{"compound": "reaction MoO2I2(g) + 2/9 (CH3)3CNH2(g) → Mo(s) + 8/9 CO2(g) + 1/9 N2(g) + 2/9 H2O(g) + 2 HI(g)", "method": "RPBE//rev-vdW-DF2", "remark": "this method missed its lab check, putting depositions too far uphill", "ZPE-uncorrected reaction energy (electronic energies only) [eV]": 2.06, "reaction free energy at 200 °C with each gas at 1 bar [eV]": 0.61, "reaction free energy at 300 °C with each gas at 1 bar [eV]": 0.35, "reaction free energy at 400 °C with each gas at 1 bar [eV]": 0.10}
{"compound": "gas-to-solid reaction forming one Ru(s) from RuCl4(g) and 4/3 SiH3CH3(g), with 4/3 SiCl3CH3(g) and 2 H2(g) as by-products", "method": "r2SCAN+rVV10//rev-vdW-DF2", "remark": "this method missed its lab check, putting depositions too far uphill", "ZPE-uncorrected reaction energy (electronic energies only) [eV]": -5.52, "reaction free energy at 200 °C with each gas at 1 bar [eV]": -5.86, "reaction free energy at 300 °C with each gas at 1 bar [eV]": -5.92, "reaction free energy at 400 °C with each gas at 1 bar [eV]": -5.99}